crystal & symmetry & case & method & remark & E_surf [J/m²] \\
\hline
Cu2ZnBSe3Br & Pmn2_1, orthorhombic & (230)-oriented surface & DFT-r2SCAN & perhaps lowered by a distortion & 0.27 \\
InPb4Bi & Amm2 & (100) surface & DFT-r2SCAN & - & 0.25 \\